r2SCAN run on Pd3Bi (I4/mmm) finished: crystallographic density Dx = 12.68 g/cm^3, average nearest-neighbor distance ⟨dNN⟩ = 2.899 Å, cell parameter a = 4.117 Å, lattice parameter c = 8.168 Å, average of the 12 shortest interatomic distances from the Pd site = 2.903 Å
r2SCAN run on monoclinic ordered Ta0.5Nb1.5PtSi2 (Cm, #8) finished: average of the 4 shortest interatomic distances from the Pt site = 2.382 Å
r2SCAN run on cubic As6Cu4N12O (I-43m, #217), at a pressure of 12 GPa finished: net magnetization = 0.17 μB per atom
PET-OMat-S (machine-learned potential) run on triclinic Au4FeMnPd3 (P-1, #2), P-1 ordering, 100% unlike pairs finished: bulk modulus = 137 GPa
evGW@r2SCAN run on Ag3GeF7 (R3m), -3% uniaxial strain along [11-20] finished: calculated E_gap = 4.23 eV
WC run on Ba2SeH2 (I4/mmm), +1.6% uniaxial strain along [100] (remark: doubtful) finished: directionally averaged hole effective mass (harmonic mean) = 2.034 m_0
r2SCAN-L run on tetragonal AlAu2BSe4 (I-4, #82) finished: enthalpy of formation = -0.23 eV per atom
rev-vdW-DF2 run on monoclinic ordered W0.5Mo0.5S0.5Se1.5 (P21/m, #11), at a pressure of 1 GPa (remark: doubtful) finished: electron effective mass m* = 0.78 m_0
MACE-MPA-0 (machine-learned potential) run on Ca2SiTe4 (Imma), Imma order with 62% unlike pairs finished: bulk modulus = 33 GPa
PBEsol run on cubic IrNV3 (Pm-3m, #221) finished: enthalpy of formation = -0.84 eV per atom
HSE06 run on cubic Ru3Ti5 (Im-3m, #229) finished: second-order elastic constant C44 = 85.90 GPa, largest local spin magnetic moment μ_spin = 1.431 Bohr magnetons, VRH Poisson's ratio = 0.284, vL (polycrystal) = 6.696 km/s, transverse sound velocity vt of the polycrystalline aggregate = 3.675 km/s, Debye temperature from elastic wave velocities = 496.2 K
PBEsol run on rhombohedral F3In (R-3c, #167), (0001)-plane biaxial strain: +0.75% finished: strain-induced change in total energy = -0.265 meV per atom, mean biaxial stress (tension positive) = 0.117 GPa